Simulation summary

NbS2Cl2 (C2/m, no. 12) (temperature: 300, bands: hse06, carriers: electrons, doping: 19) was studied in strained cells' levels (r²SCAN, without spin-orbit coupling), where its electrons' deformation potential equals 1.3 eV. LuCuCd2Se4 (R3m, no. 160) was studied in strained cells' levels (r²SCAN, without spin-orbit coupling), where its electrons' deformation potential equals 3.9 eV. Ba2AlNbO6 (Fm-3m, no. 225) (temperature: 600, bands: hse06, carriers: electrons, doping: 21) was studied in strained cells' levels (r²SCAN, without spin-orbit coupling), where its electrons' deformation potential equals 0.7 eV. Within strained cells' levels (r²SCAN, without spin-orbit coupling), PbSn11N16 (P-4m2, no. 115) (temperature: 300, bands: hse06, carriers: electrons, doping: 19) is found to have an electrons' deformation potential of 8.0 eV. Within strained cells' levels (r²SCAN, without spin-orbit coupling), spinel Mg2SiO4 (temperature: 300, bands: hse06, carriers: electrons, doping: 19) is found to have an electrons' deformation potential of 8.4 eV. Ba2Mg2GeN4 (Ibam, no. 72) (temperature: 300, bands: hse06, carriers: electrons, doping: 19) was studied in strained cells' levels (r²SCAN, without spin-orbit coupling), where its electrons' deformation potential equals 1.9 eV. demicheleite-(Cl) (BiSCl) (temperature: 300, bands: hse06, carriers: electrons, doping: 19) was studied in strained cells' levels (r²SCAN, without spin-orbit coupling), where its electrons' deformation potential equals 1.9 eV. Within strained cells' levels (r²SCAN, without spin-orbit coupling), ZnIn2Te4 (I-4) (temperature: 300, bands: hse06, carriers: electrons, doping: 19) is found to have an electrons' deformation potential of 3.9 eV. Within strained cells' levels (r²SCAN, without spin-orbit coupling), rock-salt ZnO (Fm-3m, no. 225) (temperature: 300, bands: hse06, carriers: electrons, doping: 19) is found to have an electrons' deformation potential of 6.9 eV. 2H-PbI2 (P-3m1) (temperature: 300, bands: hse06, carriers: electrons, doping: 19) was studied in strained cells' levels (r²SCAN, without spin-orbit coupling), where its electrons' deformation potential equals 2.9 eV. MgNH (P4/nmm) (temperature: 300, carriers: electrons, doping: 19) was studied in r²SCAN, where its electrons' deformation potential equals 3.6 eV and its electronic permittivity, as AMSET was given it equals 3.5. Th3P4-type Th3Sb4 (temperature: 600, bands: hse06, carriers: electrons, doping: 19) was studied in strained cells' levels (r²SCAN, without spin-orbit coupling), where its electrons' deformation potential equals 3.1 eV.